Computed values

| formula | symmetry | system | functional | result |
|---|---|---|---|---|
| Ga3AlPAs3 | Amm2 | +0.75% biaxial strain in the (001) plane | PET-OMAD-S+D3(BJ) (machine-learned potential) | lowest optical phonon at the zone centre (negative if imaginary) 51.00 cm⁻¹ |
| Bi4Se3O4 | #38 | -2.4% biaxial strain in the (010) plane | r2SCAN meta-GGA | lowest optical phonon at the zone centre (negative if imaginary) 29.48 cm⁻¹ |
| Cd2ZrO4 | #74 | - | r2SCAN+D3(BJ) | lowest optical phonon at the zone centre (negative if imaginary) 47.45 cm⁻¹; mean electronic relative permittivity 4.363; long-wavelength refractive index (mean over directions) 2.089 |
| In2Al2PSb2As | C2 | - | DFT-LDA | lowest optical phonon at the zone centre (negative if imaginary) 59.09 cm⁻¹ |
| PtAu3 | C2/m | -2.4% biaxial strain in the (001) plane | DFT (PBEsol) | lowest optical phonon at the zone centre (negative if imaginary) 69.72 cm⁻¹ |
| ordered Mg0.5Zn0.5S0.75Se0.25 | #156 | +2% uniaxial strain along [11-20], other dimensions held | r2SCAN meta-GGA | lowest optical phonon at the zone centre (negative if imaginary) 44.19 cm⁻¹; mean electronic relative permittivity 4.736; long-wavelength refractive index (mean over directions) 2.176 |
| ordered Ba0.5Ca0.5In0.25Ga0.75Al | #107 | - | r2SCAN meta-GGA | lowest optical phonon at the zone centre (negative if imaginary) 61.43 cm⁻¹ |
| ordered Cs0.4Li0.6I | #12 | at 4 GPa | r2SCAN meta-GGA | lowest optical phonon at the zone centre (negative if imaginary) 40.76 cm⁻¹; mean electronic relative permittivity 3.539; long-wavelength refractive index (mean over directions) 1.881 |
| Rb2Ca2SbBi | #99 | - | r2SCAN+D4 | lowest optical phonon at the zone centre (negative if imaginary) 45.83 cm⁻¹; mean electronic relative permittivity 5.728; long-wavelength refractive index (mean over directions) 2.393 |
| SnMo2S5Se | Cm | -2% biaxial strain in the (001) plane | r2SCAN+rVV10 | lowest optical phonon at the zone centre (negative if imaginary) 79.12 cm⁻¹ |
| ZrTiS4Br4 | C2 | - | rev-vdW-DF2 | lowest optical phonon at the zone centre (negative if imaginary) 68.97 cm⁻¹ |
| Ga2Al2BAs5 | R3m | +1.5% biaxial strain in the (10-10) plane, other dimensions held | DFT (PBEsol) | lowest optical phonon at the zone centre (negative if imaginary) 44.75 cm⁻¹ |
| LuCoPO | P4/nmm | +1.5% biaxial strain in the (001) plane | DFT (PBEsol) | lowest optical phonon at the zone centre (negative if imaginary) 67.10 cm⁻¹ |
| MgAg2GeS4 | #121 | - | HSE06 hybrid DFT | lowest optical phonon at the zone centre (negative if imaginary) 54.63 cm⁻¹ |
| ordered YHf0.5Ti1.5Ir2 | #21 | +0.8% uniaxial strain along [100] | r2SCAN meta-GGA | lowest optical phonon at the zone centre (negative if imaginary) 66.21 cm⁻¹ |
| CsInTe2 | #119 | - | WC | lowest optical phonon at the zone centre (negative if imaginary) 44.36 cm⁻¹ |
| YScGa2N4 | #123 | - | HSE06 hybrid DFT | lowest optical phonon at the zone centre (negative if imaginary) -214.9 cm⁻¹ |
| CoNiCuAl3 | #38 | - | DFT (PBEsol) | lowest optical phonon at the zone centre (negative if imaginary) 107.7 cm⁻¹ |
| Ca2AuCuP2 | #187 | +0.5% biaxial strain in the (10-10) plane | HSE06 hybrid DFT | lowest optical phonon at the zone centre (negative if imaginary) 75.94 cm⁻¹ |
| PdPtAgAl | #139 | - | HSE06 hybrid DFT | lowest optical phonon at the zone centre (negative if imaginary) 84.29 cm⁻¹ |
| LiI | #164 | +0.5% uniaxial strain along [1-100] | r2SCAN+D3(BJ) | lowest optical phonon at the zone centre (negative if imaginary) 47.36 cm⁻¹ |
| HfTaIn4 | P4/mmm | +1% biaxial strain in the (001) plane | MACE-MPA-0 (machine-learned potential) | lowest optical phonon at the zone centre (negative if imaginary) 53.65 cm⁻¹ |
| Ti4GaSn | #187 | - | PET-OMAD-S (machine-learned potential) | lowest optical phonon at the zone centre (negative if imaginary) 79.30 cm⁻¹ |
| MoB | #141 | -0.8% biaxial strain in the (100) plane | r2SCAN meta-GGA | lowest optical phonon at the zone centre (negative if imaginary) 167.0 cm⁻¹ |
| ordered Ba0.5Ca0.5ZnAl | #164 | - | HSEsol | lowest optical phonon at the zone centre (negative if imaginary) 64.18 cm⁻¹ |
| Pb2Hg2S3Se | R-3m | - | PET-OMAD-S (machine-learned potential) | lowest optical phonon at the zone centre (negative if imaginary) -94.67 cm⁻¹ |
| CoCu5 | #65 | on the lattice of PdCu5 | PET-OMat-S (machine-learned potential) | lowest optical phonon at the zone centre (negative if imaginary) 133.2 cm⁻¹ |
| MgZn5CdO7 | #8 | - | HSE06 hybrid DFT | lowest optical phonon at the zone centre (negative if imaginary) 52.44 cm⁻¹ |
| Ni5InTe | #123 | - | DFT (PBEsol) | lowest optical phonon at the zone centre (negative if imaginary) 98.32 cm⁻¹; resistivity from phonons at 300 K (in the basal plane) 21.50 μΩ cm; resistivity from phonons at 300 K (along c) 14.07 μΩ cm; electron-phonon coupling constant λ 0.228; electrons' mean free path at 300 K 7.902 nm |
| η-Ti3N2 | R-3m | at 15 GPa | HSE06 hybrid DFT | lowest optical phonon at the zone centre (negative if imaginary) 176.7 cm⁻¹ |
| CdAc2O4 | #139 | - | N12 | lowest optical phonon at the zone centre (negative if imaginary) -128.7 cm⁻¹ |
| CaYPt4Zn2 | #187 | - | PET-OMat-S (machine-learned potential) | lowest optical phonon at the zone centre (negative if imaginary) 50.05 cm⁻¹ |